Task: estimate the DFT (r2SCAN) result for KIBr2 (space group P63/mmc).
Answer: total (electronic + ionic) dielectric constant 5.8

Q: What does r²SCAN+D4 give for SrAg2O2 (space group I41/amd)?
A: The total (electronic + ionic) dielectric constant is 22.2.